Computed values

With DFT-r2SCAN, we obtain for an O atom (bonded to 2 Ga and 1 Zn; 3.40 Å from the defect) at interstitial H (charge -1; as H on metal; nearest metals Ga at 1.6 Å, Zn at 2.5 Å, Zn at 2.8 Å, Ga at 3.1 Å and Ga at 3.2 Å) in a-InGaZnO$_{4}$ (cooling rate 270 K/ps) (remark: not checked against measurements; a learned potential made the glass; usually not the lowest form at this charge; without the cell's charged background, about 0.2 eV higher per unit of positive charge; with the core hole its sign may differ) an initial-state chemical shift of the O 1s binding energy from its mean in the defect-free film of 0.45 eV and an O 1s binding energy shift in the initial-state approximation, relative to the same atom without the defect of 0.01 eV.